{"compound": "Mo3Ir", "space_group": "Pm-3n", "system": "Cd substituting for Ir, 1 in 8", "method": "r2SCAN+rVV10", "density of states within about 0.4 eV of the Fermi level [states/eV per atom]": 0.986}
{"compound": "orthorhombic NiSbAs", "space_group": "Pmn2_1", "system": "neutral Sb on the Ni site, supercell of 24 atoms", "method": "PBEsol+DMFT", "largest lasting moment of a d shell in the paramagnet [μB]": 0.062, "largest instantaneous moment of a d shell [μB]": 0.995}
{"compound": "trigonal Ta-V-Au compound Ta3V8Au", "space_group": "P3m1", "system": "neutral vanadium vacancy (site 3 of 4), 36 atoms per supercell, pure elements as reference", "method": "OFR2", "remark": "doubtful: it includes the strain energy of another functional's geometry", "defect formation energy [eV]": 2.51}
{"compound": "CsI2Br", "space_group": "Pnma", "method": "DFT-HSE06", "energy of formation [eV per atom]": -1.08}
{"compound": "tetragonal Ca-Mg-Y compound CaMgY2(110) surface", "space_group": "P4/mmm", "system": "5.3-Å-thick slab", "method": "HSE12s", "remark": "doubtful: it includes the strain energy of another functional's geometry", "surface energy [J/m²]": 0.77}
{"compound": "ZrIn3", "space_group": "I4/mmm", "system": "(100) surface, 6.3 Å film", "method": "DFT-PBEsol", "remark": "doubtful", "density of states within about 0.2 eV of the Fermi level [states/eV per atom]": 0.862}
{"compound": "Ta2Ru3Co3", "space_group": "P4mm", "system": "neutral Ru vacancy (next to 4 Co, 4 Ru and 4 Ta), 32-atom cell", "method": "DFT-PBEsol", "density of states within about 0.4 eV of the Fermi level [states/eV per atom]": 1.135}
{"compound": "ScTiNi", "space_group": "P-62m", "method": "SevenNet-0 (machine-learned potential)", "bulk modulus [GPa]": 109}
{"compound": "ZrSeTe", "system": "substitutional As impurity at the Se site in a sheet, 1 of 12 replaced", "method": "PET-MAD-S 1.6 (machine-learned potential)", "substitution energy [eV]": 1.84}
{"compound": "cubic Fe-Ni compound Fe3Ni", "space_group": "Pm-3n", "method": "DFT-r2SCAN", "lattice constant a [Å]": 4.535}
{"compound": "rhombohedral zirconium titanium niobium nitride (ZrTi3NbN5)", "space_group": "R3m", "system": "neutral Nb on the Zr site, supercell of 40 atoms", "method": "DFT-r2SCAN", "remark": "doubtful: the cells may differ in a second way, such as a distortion that only some of them made, so their differences needn't come from the stated change", "largest shift of a host atom [Å]": 0.119}
{"compound": "hexagonal NbW3S4Se4", "space_group": "P-6m2", "system": "neutral W on the Se site (site 2 of 2), 36 atoms per supercell, pure elements as reference", "method": "TM", "remark": "doubtful: it includes the strain energy of another functional's geometry", "defect formation energy [eV]": 4.85}
{"compound": "ilmenite NiTiO3", "space_group": "R-3", "lab value": "ordered moment = 2.2 μB (trigonal, for Ni, 4.2 K)", "method": "DFT (LDA)", "remark": "not the ground state", "largest spin moment on one atom [μB]": 1.495}
{"compound": "KTaO3", "space_group": "Pm-3m", "system": "Cs substituting for K, 25% Cs", "method": "DFT-HSE06", "lattice constant a [Å]": 4.016, "mean distance from the doped site to its 12 nearest neighbours [Å]": 2.872, "change in volume per atom [%]": 2.132}
{"compound": "cubic barium tungsten indium oxide (Ba2WInO6)", "space_group": "Fm-3m", "system": "substitutional La impurity at the Ba site, 1 of 8 replaced", "method": "r2SCAN+D3(BJ)-ATM", "substitution energy [eV]": 0.59}
{"compound": "tetragonal yttrium platinum aluminum germanide (Y2Pt4Al3Ge)", "space_group": "P-4m2", "system": "neutral Pt vacancy (site 1 of 3), supercell of 30 atoms", "method": "DFT-r2SCAN", "mean outward shift of the defect site's first shell of neighbours [Å]": -0.187, "largest shift of a host atom [Å]": 0.198}